Compound & Space group & Method & Remark & Mixing enthalpy with respect to P$\bar{4}$m2 Y$_2$Ni$_4$GaGe$_3$ and P$\bar{4}$m2 Y$_2$Ni$_4$AlGe$_3$ [meV per atom] \\
\hline
ordered Y$_2$Ni$_4$Al$_{0.5}$Ga$_{0.5}$Ge$_3$ & I$\bar{4}$2m & N12 & doubtful: it includes the strain energy of another functional's geometry & -0.429 \\